Calculated properties

Compound	Space group	Functional	Remark	Alloy formation enthalpy from the P42/m parent compounds PtS and PtSe [meV/atom]
Pt2SeS	P4_2, #77	B3PW91	doubtful: it includes the strain energy of another functional's geometry	31.76
Pt8SeS7	P1, #1	GFN1-xTB (tight binding)	-	1.172